rev-vdW-DF2 run on BH2OC(CH3)(CHC(CH3)(O))(ads) → BHOC(CH3)(CHC(CH3)(O))(ads) + H(ads) on Co(0001) (remark: not checked against measurements) finished: reaction energy with each species adsorbed separately = -0.25 eV
optB88-vdW//rev-vdW-DF2 run on the reaction SiCl3CH3* → CH3* + SiCl3* on Mo(110) (remark: not checked against measurements) finished: reaction energy with each species adsorbed separately = -1.47 eV
optB88-vdW//rev-vdW-DF2 run on reaction RuF* → Ru* + F* on Ru(0001) precovered with 9.8 NH per nm², A = 1.02 nm² (remark: this method puts whole depositions too far uphill; the layer rearranges into a higher form than its reference, and a lower one may exist) finished: reaction energy with each species adsorbed separately = 0.75 eV
optB88-vdW//rev-vdW-DF2 run on reaction Rh(acac)(CO)2* → Rh(CH3C(O)CHC(CH2)O)(CO)2* + H* on Rh(111), acac: acetylacetonate (remark: this method puts whole depositions too far uphill) finished: reaction energy with each species adsorbed separately = -0.37 eV
r2SCAN+rVV10//rev-vdW-DF2 run on dissociation of adsorbed CH3C(N)NC(CH2)CH2O into adsorbed CH3C(N)NC(CH2)CH2 and O on Cu(111) (remark: not checked against measurements) finished: reaction energy with each species adsorbed separately = 0.17 eV
rev-vdW-DF2 run on SiCl2I* dissociation to SiCl2* and I* on C54-phase TiSi2(131) with mixed Si/Ti termination (indexed with a < b < c) (remark: not checked against measurements) finished: reaction energy with each species adsorbed separately = -0.96 eV
optB88-vdW//rev-vdW-DF2 run on the reaction Al(CH3)2Cl2* → Al(CH3)2Cl* + Cl* on Al-terminated Al3Ta(110) (remark: this method puts whole depositions too far uphill) finished: reaction energy with each species adsorbed separately = -0.07 eV
optB88-vdW//r2SCAN+rVV10 run on W (110), bare, reaction MoCl5 → MoCl4* + Cl* at a full inhibitor layer of C6H6 (bound by C6H6 → C6H5* + ½ H2; 2.7 per nm²), less one molecule per cell,, supercell area of 1.48 nm² (remark: not checked against measurements) finished: reaction energy with the products still adsorbed, referenced to the separated reactants = -5.44 eV